Calculated properties

At the binary-encounter-Bethe (BEB) theory on G0W0 levels//ωB97X-D3(BJ) level, gaseous WOCl (name: chlorooxotungsten) (remark: not checked against measurements) shows a total electron-impact ionization cross section at 70 eV of 10.1 Å², a total electron-impact ionization cross section at 100 eV of 9.85 Å², a total electron-impact ionization cross section at 200 eV of 7.88 Å², a total electron-impact ionization cross section at 500 eV of 4.67 Å² and a total electron-impact ionization cross section at 1000 eV of 2.84 Å². According to G0W0@ωB97X-D3(BJ)//ωB97X-D3(BJ), gaseous GaH2(hmds) (name: (bis(trimethylsilyl)amido)dihydridogallium) (remark: not checked against measurements) has a binding energy of occupied level 14 (counted from the highest, with levels of like energy grouped) of 16.3 eV, a binding energy of occupied level 15 (counted from the highest, with levels of like energy grouped) of 21.9 eV, a binding energy of occupied level 16 (counted from the highest, with levels of like energy grouped) of 22.5 eV, a binding energy of occupied level 17 (counted from the highest, with levels of like energy grouped) of 22.8 eV, a binding energy of occupied level 18 (counted from the highest, with levels of like energy grouped) of 24.7 eV and a binding energy of occupied level 19 (counted from the highest, with levels of like energy grouped) of 26.0 eV. At the DFT-r2SCAN level, tetragonal Hf0.5Zr0.5O2 in P42/nmc with Al at 3.12% and Gd at 3.12% of the cation sites and O vacancies at 1.56% of the O sites for charge neutrality (relaxed lattice parameters and positions (zero stress), one Hf15Zr15AlGdO63 SQS, no configurational averaging) (remark: the same calculation in r2SCAN+rVV10 missed its lab check; the tetragonal cell is distorted, and is tetragonal only on average; functionals disagree widely) shows a mean static permittivity (at fixed strain) of 69.6, a lowest principal static permittivity (at fixed strain) of 19.8, a middle principal static permittivity (at fixed strain) of 41.4 and a highest principal static permittivity (at fixed strain) of 147.6. At the DFT-HSE06 level, Ga-vacancy defect near the interface of a pseudomorphically strained Al0.25Ga0.75N epilayer on GaN(0001) (1.0 Å inside Al0.25Ga0.75N, measured from interface 2 with the N-polar (000-1) face of GaN, bonded to 4 N) (remark: one site in one model) shows a net spin moment (charge state -2) of 1 μB, a shortest distance across the vacancy, N-N (charge state -2) of 3.47 Å and a largest Hirshfeld spin of one atom, on N (charge state -2) of 0.74 μB. According to LAK on r2SCAN geometries, Zn2SnO4 (P4122) with Hf on 6.25% of the Zn sites (1.5×10²¹ cm⁻³) (periodic array of neutral dopants, site beside 6 O, at the undoped r2SCAN lattice, site symmetry 2, no spin-orbit coupling) (remark: not checked against measurements; another form is close in energy, and other methods may prefer it) has a Fermi level above the conduction band edge (undoped host with as many electrons in jellium) of 1.916 eV. According to r2SCAN+rVV10, one Cr atom on free-standing monolayer 1H-MoS2 with two S vacancies, one in each face and as close as they can be, at 2% biaxial tension (where it lands) has a Bader charge of Cr of 0.73 e, a Hirshfeld moment of Cr of 4.18 μB, a net spin moment of 4 μB and a shortest Cr-Mo distance of 2.70 Å. At the DFT-r2SCAN level, the bound He–vacancy pair, with the vacancy on the O site, in tetragonal ruthenium dioxide (RuO2) (space group P4_2/mnm) (He adjacent to 3 Ru and 1 O) (remark: not checked against measurements; run without spin, though r2SCAN would give the crystal moments) shows a binding energy of interstitial He to the vacancy (positive if they attract, without zero-point energy) of 1.48 eV. According to DFT-HSE06, oxygen vacancy near the SiO2/Si(001) interface (0.1 Å into the Si from interface 1, total charge 0, reaction: Si-Si + HF → Si-F + H-Si) (remark: one path at one site in one model; not checked against measurements) has a forward barrier of 1.60 eV, a reverse barrier of 2.00 eV and a reaction energy (final less initial state) of -0.41 eV. According to DFT-HSE06, oxygen vacancy near the interface of (1-100)-oriented GaN with SiO2 (4.5 Å deep in the a-SiO2 layer measured from interface 1, bonded to 2 Si) (remark: one site in one model) has a net spin moment (charge state 0) of 0.00 μB and a shortest distance across the vacancy, Si-Si (charge state 0) of 2.38 Å. At the DFT-HSE06 level, a Si vacancy near the interface of pseudomorphic Si0.5Ge0.5 on Si(001) (4.8 Å into the Si from interface 1, at a site bonded to 4 Si) (remark: one site in one model; this method missed its lab check) shows a transition level above valence band of Si0.5Ge0.5 (0/-1) of 0.23 eV, a transition level below conduction band of Si0.5Ge0.5 (0/-1) of 0.50 eV, a transition level above valence band of Si (0/-1) of 0.74 eV, a transition level below conduction band of Si (0/-1) of 0.38 eV, a transition level above valence band of Si0.5Ge0.5 (-1/-2) of 0.32 eV and a transition level below conduction band of Si0.5Ge0.5 (-1/-2) of 0.41 eV. According to HSE06-D3(BJ)//r2SCAN+rVV10, the reaction O-H* + GeF4 → O-GeF3* + HF (first ligand exchange) on hydroxylated α-Al2O3(0001) with 15.3 bridging OH per nm² (A_cell = 1.37 nm²) (remark: not checked against measurements) has an adsorption energy before reaction (negative if bound) of -1.39 eV, a reaction energy (from the separated reactants to the separated products) of -0.52 eV, a reaction energy (from the separated reactants to the separated products, at the best site found) of -0.99 eV, a reaction energy (from the separated reactants to the adsorbed products, before desorption) of -1.09 eV and a desorption energy of the gaseous product of 0.57 eV. At the binary-encounter-Bethe (BEB) theory on Hartree-Fock orbitals with an ωB97M-V threshold level, gaseous GaMe3 (name: trimethylgallium (TMGa)) (remark: this method missed its lab check) shows a peak total electron-impact ionization cross section of 12.4 Å². At the HSE06 ΔSCF on r2SCAN geometries level, the Ca–Sc complex (Ca_Ga–Sc_Ga) in wurtzite gallium nitride (charge -1, atom: N with 2 Ga at 1.89 Å, 1 Sc at 2.00 Å and 1 Ca at 2.23 Å, 2.0 Å from the defect) (remark: such values missed their lab check) shows a core-level N 1s binding-energy shift (relative to the perfect crystal) of -1.59 eV. At the DFT-HSE06 level, a Br-on-O substitution (Br_O) in rhombohedral barium titanate (remark: a further charge may be stable; this method missed its lab check) shows a highest stable charge of 1 e and a lowest stable charge of 0.00 e. At the r2SCAN+rVV10 level, a V_S–NH complex near the a-HfO2/monolayer WS2 interface (distance to interface 1 = 1.5 Å, in 1L-WS2) (remark: one site in one model; the passivant doesn't stay bonded at the defect; includes a wider rearrangement of the stack; not checked against measurements) shows a passivation reaction energy (negative if exothermic) exchanging atoms with N2 molecules and H2 molecules (Fermi level at mid-gap of monolayer WS2) of -3.45 eV and a passivation reaction energy (negative if exothermic) from NH3, releasing H2 (Fermi level at mid-gap of monolayer WS2) of -2.46 eV. At the rev-vdW-DF2 level, the surface reaction CH3CH2CH2_ads → CH3CHCH2_ads + H_ads on single-crystal Rh(100) (remark: not checked against measurements) shows a reaction energy (each species adsorbed separately) of -0.49 eV. According to r2SCAN+rVV10, the etch step (*N)2(*NH)Si(OH) + H2O(g) → (*N)(*NH)Si(OH)2 + *NH (H2O breaking the Si-N back bond (to *N)) on a-Si3N4 surface at coverages of 4.3 nm⁻² for NH2 and 4.3 nm⁻² for NH (cleavage of the 1.86 Å bond of the Si initially coordinated by O at 1.64 Å and N at 1.71, 1.79 and 1.86 Å, cell area 1.16 nm²) (remark: one patch of a glass that a learned potential made; one site of one small amorphous model; the surface is metastable, as it has a lower form) has a Si-O distance at the transition state (a bond that the reaction forms) of 2.13 Å, a N-H distance at the transition state (a bond that the reaction forms) of 2.41 Å, a O-H distance at the transition state (a bond that the reaction breaks) of 0.97 Å and a Si-N distance at the transition state (a bond that the reaction breaks) of 2.06 Å. At the ωB97M-V/C-PCM//B3LYP-D4 level, the aqueous cleavage of the Zr-O bond of Zr(OH)3-OSi(OH)3 (a cluster model of a silicate of Zr) by F⁻ (3 further explicit waters, etchant at 1 mol/L, a path on which the metal first binds the new group) (remark: this method missed its lab check; the change with temperature is unreliable; the metal has fewer neighbors than in many solids, so may react far more easily than its film; the metal may hold too few waters; ωB97M-V's barriers on metals are below measured ones; forms with a further bridge, which can be much lower, were left out) shows a log10 of the Eyring rate per bond in s⁻¹ (80 °C, 1 mol/L of etchant) of 4.6. According to ωB97M-V/C-PCM//B3LYP-D4, the aqueous PAA oxidation of the Si-C bond of SiF3-CH2SiH3, cluster model of SiC or SiCO (microsolvated by 3 additional H2O, c(etchant) = 1 mol/L, oxidation in multiple steps) (remark: this method missed its lab check; probably too high, as this functional overestimates saddles with a long O-O bond) has a Gibbs energy barrier at 25 °C (largest rise from the reactants or any minimum reached first) of 147.2 kJ/mol and a log10 of the Eyring rate per bond in s⁻¹ (25 °C, 1 mol/L of etchant) of -13.0. According to r2SCAN with HSE06 band edges, interstitial Pd in InAl3As4 (space group P-43m) (an ordered alloy) (remark: a lower state may be missing; less sure for a partly filled d or f shell) has a transition level above valence band (+1/0) of 0.19 eV and a transition level below conduction band (+1/0) of 1.96 eV. According to DD-r2SCAN, the B–O complex (B_Si–O_N) in sinoite (disilicon dinitride oxide) (global-minimum configuration found for each charge state) (remark: the pair may not be bound; not checked against measurements) has a lowest principal value of the elastic dipole (positive if it expands the crystal) (charge -2, Fermi level at the valence band top) of -14.2 eV, a middle principal value of the elastic dipole (positive if it expands the crystal) (charge -2, Fermi level at the valence band top) of 4.6 eV and a highest principal value of the elastic dipole (positive if it expands the crystal) (charge -2, Fermi level at the valence band top) of 14.1 eV. According to HSE06 on r2SCAN geometries, an O atom (bonded to 1 Ga and 2 Zn; 1.80 Å from the defect) at interstitial H (charge -1; as a hydroxyl; nearest metals Zn at 2.5 Å, Zn at 2.6 Å, Ga at 2.7 Å, In at 2.9 Å and Zn at 3.0 Å) in amorphous 1:1:2 indium-gallium-zinc oxide (remark: such values missed their lab check; a learned potential made the glass; metals trap two of the electrons, and in HSE06 such forms are almost never as stable as charge +1; includes a lasting rearrangement of the glass) has a quadrupole coupling C_Q of ¹⁷O of -4.06 MHz. According to rev-vdW-DF2, CH2OH adsorbed on Al/Ru-terminated RuAl(110) has a net Bader charge on the adsorbate of -0.51 e, a work function change on adsorption (one adsorbate per 1.01 nm²) of -0.46 eV and a highest harmonic wavenumber of the adsorbate of 3507 cm-1. According to DFT-PBEsol, randomly placed F atoms on Ir sites in IrAl (space group Pm-3m) (11.8 per 100 lattice sites, or 24% of the Ir sites) (remark: the lattice partly rebuilt itself on relaxing; not fully relaxed) has a shortest distance from F to the nearest F of 2.15 Å, a shortest distance from F to the nearest Ir of 2.31 Å, a shortest distance from F to the nearest Al of 1.77 Å, a shortest distance from Ir to the nearest Ir of 2.78 Å, a shortest distance from Ir to the nearest Al of 2.36 Å and a shortest distance from Al to the nearest Al of 2.67 Å.